Calculated properties

- PbCd5S6 in P3m1, #156: PET-OMat-S (machine-learned potential) formation energy -0.6 eV/atom
- BaNbAs2 in P63/mmc, #194: SevenNet-l3i5 (machine-learned potential) formation energy -0.7 eV/atom
- Zr5IrGa2 in I4/mmm, #139: MACE-MPA-0 (machine-learned potential) formation energy -0.4 eV/atom
- Ag2CuInS4 in Aem2, #39: PET-OMat-S (machine-learned potential) formation energy -0.2 eV/atom
- NiLiAs in F-43m, #216: PBEsol formation energy -0.4 eV/atom
- AcAuTeO6 in P312: SevenNet-l3i5 (machine-learned potential) formation energy -1.4 eV/atom
- InGaS3 in R3m, #160: rev-vdW-DF2 formation energy -0.6 eV/atom
- CdSn4Te5 in I4/mmm, #139: LDA (remark: doubtful: it includes the strain energy of another functional's geometry) formation energy -0.3 eV/atom
- TiNbCo6 in Fm-3m, #225: LDA formation energy -0.3 eV/atom
- InAlN2 in P3m1, #156: PET-OMat-S (machine-learned potential) formation energy -0.6 eV/atom
- Y8AlSb3Te4 in R-3m: r2SCAN formation energy -1.4 eV/atom
- Al7As4Sb3 in R3, #146: PBEsol formation energy -0.3 eV/atom